{"compound": "Sc₂SeTe₂", "space_group": "R3m, rhombohedral", "system": "+2.4% biaxial strain in the (0001) plane", "method": "rev-vdW-DF2", "average electron effective mass [m_0]": 0.58}
{"compound": "ordered W₀.₅Mo₀.₅AsBr", "space_group": "P3m1, trigonal", "method": "r2SCAN+D3(BJ)", "average electron effective mass [m_0]": 0.50}
{"compound": "rutile nickelous fluoride", "method": "HSE06 hybrid DFT", "remark": "not the ground state", "average electron effective mass [m_0]": 2.26}
{"compound": "27R-carborundum", "method": "r2SCAN meta-GGA", "average electron effective mass [m_0]": 0.39, "lab value": "SiC (alpha, wurtzite, P63mc): electron mass 0.6 m_e (300 K)"}
{"compound": "IrNTe", "space_group": "P21/c", "method": "vdW-DF2", "average electron effective mass [m_0]": 0.62}
{"compound": "C₆N₆O₃", "space_group": "P2₁, monoclinic", "system": "at 2 GPa", "method": "r2SCAN+D3(BJ)", "average electron effective mass [m_0]": 2.24}
{"compound": "Kr (krypton)", "space_group": "Fm3̄m, cubic", "system": "at 2 GPa", "method": "HSE06+D3", "average electron effective mass [m_0]": 0.41, "lab value": "Kr (solid, Fm-3m) at ambient pressure: electron mass 0.5 m_e (from Wannier series of methyl iodide impurity, impurity absorption spectra)"}
{"compound": "Al₅Sb₃Te₃", "space_group": "Pmm2, orthorhombic", "method": "mBJ", "average electron effective mass [m_0]": 0.24}
{"compound": "C₁₆H₁₄IN₃Te₂", "space_group": "P1, triclinic", "method": "rVV10", "average electron effective mass [m_0]": 3.15}
{"compound": "ordered Al₀.₆₂₅Ga₀.₃₇₅N", "space_group": "C222, orthorhombic", "system": "+1.5% uniaxial strain along [100]", "method": "DFT-LDA", "average electron effective mass [m_0]": 0.33}
{"compound": "BaHTeI", "space_group": "P6₃mc, hexagonal", "method": "LAK", "average electron effective mass [m_0]": 0.70}
{"compound": "C₄Te₆", "space_group": "P2₁/c, monoclinic", "method": "rVV10", "average electron effective mass [m_0]": 0.64}
{"compound": "C₆H₄BrNO", "space_group": "P2₁, monoclinic", "method": "rVV10", "remark": "doubtful: it relaxed to a cell whose proportions differ from the given one's by over 8%", "average electron effective mass [m_0]": 2.81}
{"compound": "Mg₃As₂ (trimagnesium diarsenide)", "space_group": "C2/m, monoclinic", "method": "HSE06 hybrid DFT", "average electron effective mass [m_0]": 0.30}
{"compound": "carbon dioxide phase I", "system": "at 0.5 GPa", "method": "HSE06+D3", "average electron effective mass [m_0]": 0.70}
{"compound": "Al2TeSe", "space_group": "P-6m2", "method": "r2SCAN+D3(BJ)", "average electron effective mass [m_0]": 0.56}
{"compound": "La3LuSc2O9", "space_group": "P3m1", "system": "-1% biaxial strain in the (0001) plane", "method": "GGA-PBEsol", "average electron effective mass [m_0]": 1.80}
{"compound": "dolomite CaMgC₂O₆", "system": "+1.6% uniaxial strain along [11-20]", "method": "GGA-PBEsol", "remark": "doubtful: two programs disagree under PBEsol", "average electron effective mass [m_0]": 1.87}
{"compound": "CaK2Se2", "space_group": "P-3m1", "method": "r2SCAN meta-GGA", "average electron effective mass [m_0]": 0.28}
{"compound": "Ga₂AlP₃", "space_group": "Cm, monoclinic", "system": "+1% biaxial strain in the (010) plane", "method": "mBJ", "average electron effective mass [m_0]": 0.33}
{"compound": "HgGa₄As₄Se", "space_group": "R3m, rhombohedral", "method": "r2SCAN meta-GGA", "average electron effective mass [m_0]": 0.04}
{"compound": "HHgOF", "space_group": "Pmn2₁, orthorhombic", "method": "r2SCAN-L", "average electron effective mass [m_0]": 0.36}
{"compound": "Ca6SO2I6", "space_group": "P-31m", "method": "r2SCAN+D3(BJ)-ATM", "average electron effective mass [m_0]": 0.77}
{"compound": "CBr₃F₃Si", "space_group": "C2/m, monoclinic", "system": "on the lattice of CCl3F3Si", "method": "rVV10", "average electron effective mass [m_0]": 1.25}